DFT results

* tetragonal Al₄AsSb₃ [P4̄m2], -2% uniaxial strain along [100]: r2SCAN meta-GGA energy relative to the unstrained cell 3.303 meV/atom, uniaxial stress, positive in tension -1.923 GPa